Simulation summary

B1 TaC(110) (4.8 Å film) was studied in PBE, where its workfunction equals 4.2 eV. Experimentally, TaC (Fm-3m) has a work function of 3.8 eV.